1. Si6C5Ge (Pmm2), neutral Ge_i center, 48-atom cell: r2SCAN maximum atomic displacement in the host lattice 0.865 Å
2. Ge3Si3N8 (P-6), neutral N_i center, 28-atom cell: LDA maximum atomic displacement in the host lattice 0.458 Å
3. Pb4Al2TaNbO12 (I4/mmm), neutral Al_i center, 40-atom cell: PBE maximum atomic displacement in the host lattice 0.647 Å
4. CdZn3O4 (P-4m2), neutral Zn interstitial, 32-atom cell: PBE maximum atomic displacement in the host lattice 0.378 Å